Calculated properties

amorphous InGaZnO4 (cooled at 270 K/ps), O atom (bonded to 2 Ga and 1 Zn at 1.86 to 2.10 Å), defect-free, quenched sample 8
functional: HSE06 on r²SCAN geometries
remark: such values missed their lab check; a learned potential made the glass; the sign means little, as η is near 1
C_Q(¹⁷O): 2.76 MHz